Calculated properties

We ran DFT (r2SCAN) on the hexagonal Fe7C3 (10-10) surface (Fe termination above 2 Fe) and found that its workfunction is 4.07 eV.
We ran DFT (r2SCAN) on the (10-10) surface of beta-V2N (space group P-31m) (ending in half a plane of V2N over V2N) and found that its workfunction is 3.37 eV.
When the Au3Zr (010) surface (space group Pmmn, no. 59) (a half layer of Au termination above ZrAu) is calculated with DFT (r2SCAN), the workfunction is 4.59 eV.
We ran DFT (r2SCAN) on the Rh6ScP4 (10-10) surface (space group P-6, no. 174) (a half layer of Rh termination above Rh and P) and found that its workfunction is 4.35 eV.
When the beta-Mg24Y5 (100) surface (a half layer of Mg termination above Y) is calculated with DFT (r2SCAN), the workfunction is 3.33 eV.
We ran DFT (r2SCAN) on the GaHf2 (110) surface (space group I4/mcm, no. 140) (2 Hf termination above Hf) and found that its workfunction is 3.51 eV.
When the Cu3Ni (001) surface (space group Pmmm, no. 47) (Cu termination above Cu and Ni) is calculated with DFT (r2SCAN), the workfunction is 4.10 eV.
We ran DFT (r2SCAN) on the ThCr2Si2-type Ir2LaSi2 (001) surface (Si termination above 2 Ir) and found that its workfunction is 4.66 eV.